α-Ga₂O₃(0001) slab in R-3c, rhombohedral by DFT-r2SCAN => surface formation energy 1.2 J/m2
β-CsBiS₂ by r²SCAN+rVV10 => formation enthalpy -0.9 eV atom⁻¹
CsGaF₄ in Pmmn, orthorhombic by DFT-PBEsol => volumetric mass density 4.85 g/cm³
CsSc₄Ru₂Te(001) slab in P4/nmm, tetragonal by DFT-PBE => work function 1.3 eV
Na₄MgHgF₈ in P-1, triclinic by r²SCAN+rVV10 => magnetic moment 0.0 Bohr magnetons per atom
CN|Si1Ge1Si1|F at −0.3% strain with 20×10¹² holes per cm² by VASP (PBE, rigid bands) => Stark shift of the band gap 12 meV, V_G -5.46 V, capacitance-equivalent thickness t_CET 1.79 nm
40 um 3C-GaN with 2E15/cm3 doping by Golden-rule ionisation rates on PBE orbitals with energies corrected to HSE06 => E_th for impact ionization by holes 4.15 eV
AcCuSn in P6₃/mmc, hexagonal by DFT-r2SCAN => magnetic moment 0.0 Bohr magnetons per atom
Tl₃SbTeSe₂ in P2₁2₁2₁, orthorhombic by HSE06+D3 => magnetic moment 0.0 Bohr magnetons per atom
Si: the Si(001) surface with 1 Ge and 2 Si added, structure 4d9f92 by our DFT code (PBEsol) => E − E_start -0.26 eV
β-KBiSe₂, strontium substituting for bismuth (Sr_Bi) by the study of a defect (r²SCAN+rVV10, against HSE06's band edges) => ΔH_f of the defect at E_F = E_VBM + E_g/2 in its most favorable growth limit 0.13 eV
Sr₃NPo(110) slab in Pm-3m, cubic by r²SCAN+rVV10 => surface formation energy 0.4 J/m2